With RPBE//rev-vdW-DF2, we obtain for atomic P adsorbed on Ru(0001) (remark: the same calculation in rev-vdW-DF2 missed its lab check) a formation energy referenced to gas-phase PH3 and H2 of -1.78 eV.